Computed values

| formula | space group | system | theory | remark | result |
|---|---|---|---|---|---|
| La2NiTi3O10 | I-4m2 | +3% biaxial strain in the (110) plane | DFT-PBEsol | - | strain along the (110) plane normal -2.004 % |
| CdSnO3 | R32 | - | DFT (LDA) | - | volume 12.6 A^3/atom |
| Hg2AsCl | R3m, #160 | - | PW91 | - | ΔEf -0.33 eV/atom |
| NiPd | P-6m2, #187 | - | MACE-MPA-0 (machine-learned potential) | without LO-TO splitting | ω_max(Γ) 248 1/cm |
| Lu2ScAlO6 | P4/mmm, #123 | - | MACE-MPA-0 (machine-learned potential) | - | ΔEf -3.14 eV/atom |
| Ge4P2BrCl | - | nanosheet, uniaxial ΔL/L0 = +1.5% along the in-plane direction orthogonal to a shortest lattice vector | DFT-r2SCAN | doubtful | ionization energy 5.56 eV |
| ZrTiSi4 | Amm2, #38 | +3% equibiaxial strain in (001), other strain components zero | PW91 | - | near-Fermi-level density of states (DOS, window half-width ≈ 0.2 eV) 0.275 states/eV per atom |
| HfZr2N3 | Cm, #8 | uniaxially strained by +2.4% along [001] | PET-OMAD-S (machine-learned potential) | - | energy relative to the unstrained structure 6.770 meV per atom; uniaxial stress σ (positive in tension) 7.515 GPa |